Computed values

yttrium zirconium oxide (Y3ZrO) (Pm-3m) by LDA => formation energy -1.29 eV/atom
Mg-Pd-Ga compound Mg4PdGa (I422) by HSE06 => formation energy -0.41 eV/atom
Ni-Pd-In compound NiPd3In8 (Pm-3m) by HSE06 => formation energy -0.46 eV/atom
MoCoNi2Al2 (I4/mmm) by r2SCAN (remark: doubtful) => formation energy -0.41 eV/atom
Pr-Ir-Pt compound PrIrPt (Imma) by r2SCAN => formation energy -1.04 eV/atom
ZrSn2S3Se3 (P3m1) by LDA (remark: doubtful: it includes the strain energy of another functional's geometry) => formation energy -0.78 eV/atom
hafnium tin oxide (HfSnO4) (C2/c) by SevenNet-l3i5 (machine-learned potential) => formation energy -2.52 eV/atom
barium gold boride (BaAu3B2) (P6/mmm) by r2SCAN => formation energy 0.17 eV/atom
RbLi2SeCl (I4mm) by PBEsol => formation energy -1.49 eV/atom
HgGeS (P3m1) by rVV10 => formation energy -0.23 eV/atom
yttrium scandium indium nitride (YScIn2N4) (P2/m) by TM => formation energy -0.89 eV/atom
TiMo3N4 (P-6m2) by PET-OMAD-S (machine-learned potential) => formation energy -0.91 eV/atom
Mn-Co-Tl-In compound MnCo4Tl2In (Pmmm) by AM05 (remark: doubtful: it includes the strain energy of another functional's geometry) => formation energy 0.36 eV/atom
calcium silver telluride (CaAg2Te2) (P-3m1) by SCAN (remark: doubtful: it includes the strain energy of another functional's geometry) => formation energy -0.76 eV/atom
Ta-Au compound TaAu5 (C2/m) by MS1 => formation energy -0.04 eV/atom
titanium gallium arsenide (Ti6GaAs2) (P-62m) by HSE06 => formation energy -0.80 eV/atom